Simulation summary

## Ta₃C [Cmcm]
DFT (PBEsol) results
V/N: 14 Å^3/atom

## rhombohedral BiAlO3 [R3c], -1.2% uniaxial strain along [11-20]
MS2 results
remark: doubtful
directionally averaged hole effective mass (harmonic mean): 1.874 m0

## MgNbO₃ [Cmcm]
hybrid DFT (HSE06) results
calculated energy band gap: 0.0 eV

## Mg4Nb4FeRu3Ni4 [P-43m]
SG4 results
average DOS within approximately ±0.4 eV of the Fermi level: 0.770 states/eV per atom

## Pb2CdSnS4 [Pmm2]
hybrid DFT (HSE06) results
remark: doubtful: it includes the strain energy of another functional's geometry
formation energy from the elements: -0.5 eV atom⁻¹

## Pt₂Ge₃Si [Aem2]
MS-B86bl results
remark: doubtful: it includes the strain energy of another functional's geometry
formation energy from the elements: -0.4 eV atom⁻¹

## NbMoN₂ [P3̄m1]
optB86b-vdW results
V/N: 10 Å^3/atom

## cubic antiperovskite Ca₃GeO [Pm3̄m], at 4 GPa
LAK results
strong-absorption onset (α = 10 μm⁻¹): 1.158 eV
R(589 nm): 32.72 %
n at 589 nm: 3.196
optical constant k at λ = 589 nm: 1.182
n at 193 nm: 1.141
optical constant k at λ = 193 nm: 1.566